Compound	Symmetry	Method	Result
gamma-Bi$_{2}$WO$_{6}$	-	HSE06 with spin-orbit coupling	overall share of the conduction edge's spins on one axis in HSE06 99 %; excess of the least direct gap over the band gap with spin-orbit coupling in HSE06 0.00 eV; valley splitting of the valence edge in HSE06 0.000 meV; share of Rashba's pattern in the conduction edge's spins in HSE06 39 %; share of Rashba's pattern in the valence edge's spins in HSE06 0.00 %
YBiO3	R3c	HSE06 with spin-orbit coupling	overall share of the conduction edge's spins on one axis in HSE06 97 %; valley splitting of the valence edge in HSE06 0.000 meV; excess of the least direct gap over the band gap with spin-orbit coupling in HSE06 0.15 eV